La4CuAl3O12 (lanthanum copper aluminum oxide) in R-3c was studied in DFT-r2SCAN, where its formation energy equals -3.25 eV per atom.